First-principles data

1. H-covered GaN(0001), neutral In atom on Ga's site, H on three top atoms in four, 1.05 nm² cell: r2SCAN+rVV10 Bader charge of the In atom (in the top atomic layer (a covered site)) 1.41 e, Bader charge of the In atom (in the top atomic layer (a threefold site)) 1.53 e, Bader charge of the In atom (in the third atomic layer) 1.58 e, Bader charge of the In atom (in the fifth atomic layer) 1.58 e
2. fluorinated bixbyite In2O3(111), with 3.4 F per nm², top In atom (originally bonded to 3 O and 3 F) carrying 3 NMe2 (the surface has 3 F fewer), 1.78 nm² cell: r2SCAN+rVV10 (remark: a state may be metastable) In Bader charge 1.79 e, total Bader charge on the ligands -1.49 e, outward displacement of the In atom 0.53 angstrom, bond length from the In atom to its nearest bonded surface atom 2.23 angstrom, no. of In-surface bonds left 3